Computed values

Compound	Symmetry	System	Method	Result
A15 V3Ir	Pm-3n	+1.2% biaxial strain in the (111) plane	r2SCAN	density of states within about 0.2 eV of the Fermi level 0.522 states/eV per atom; energy relative to the unstrained cell 4.964 meV/atom; mean in-plane stress, positive in tension 4.865 GPa
ScZrN2	P4/mmm	-1% uniaxial strain along [110]	LAK	density of states within about 0.2 eV of the Fermi level 0.217 states/eV per atom; mean Fermi velocity 8.848 10⁵ m/s; energy relative to the unstrained cell 1.798 meV/atom; uniaxial stress, positive in tension -4.720 GPa